DFT results

We ran GGA-PBE on a neutral Ga vacancy in B2 RuGa (Pm-3m) (32-atom cell, Ru-rich) and found that its ΔEf is 2.5 eV.

We ran PBE+D3(BJ) on a neutral O vacancy (next to 3 Al and 1 Cd) in CdZnAl4O8 (F-43m) (28-atom cell, from the pure elements) (remark: doubtful: it includes the strain energy of another functional's geometry) and found that its ΔEf is 4.4 eV.

When neutral V_Te (site 2 of 4) in Bi4GeTe7 (P-3m1, #164) (36-atom cell, from the pure elements) is calculated with LDA (remark: doubtful: it includes the strain energy of another functional's geometry), the ΔEf is 2.5 eV.

We ran AM05 on neutral V_O (site 6 of 10) in O10SbTa3 (Pm, #6) (28-atom cell, from the pure elements) (remark: doubtful: it includes the strain energy of another functional's geometry) and found that its ΔEf is 3.4 eV.

When neutral C_i in AgPb (Pm-3m, #221) (32-atom cell, Ag-rich) is calculated with LDA (remark: doubtful: it includes the strain energy of another functional's geometry), the ΔEf is 3.9 eV.

When neutral V_O in beta-H2NiO2 (under +0.75% of biaxial strain in the (0001) plane, 45-atom cell, from the pure elements) is calculated with GGA-PBEsol (remark: doubtful: it includes the strain energy of another functional's geometry), the ΔEf is 3.5 eV.

We ran GGA-PBE on a neutral Sb-on-Se antisite (site 5 of 7) in GeBi3SbSe7 (P3m1) (36-atom cell, from the pure elements) (remark: doubtful: it includes the strain energy of another functional's geometry) and found that its ΔEf is 1.6 eV.

We ran PET-OMAD-S (machine-learned potential) on neutral As_S (site 2 of 3) in a sheet of As4S3Se3 (30-atom cell, from the pure elements) and found that its ΔEf is 0.7 eV.